Computed values

Crystal  Case  Functional  Remark  Ground-state IAO charge of Cl [e]
a-HfO₂ on monolayer WS₂  added Cl atom (bonded to 2 Hf at 2.44 to 2.74 Å with an angle of 94°; 1.0 Å into the amorphous HfO2 from the interface) at an O dangling bond (backed by two Hf) with Cl in place of the O (charge 0; 1.0 Å into the amorphous HfO2 from the interface) in a stack  HSE06 on HSE06+D3(BJ) geometries  one small model of the interface  -0.35